Simulation summary

Task: estimate the r2SCAN result for the (211) surface plane of cubic NaSr4B3N6 (Im-3m, cubic) (remark: may be polar).
Answer: surface energy 1.30 J/m²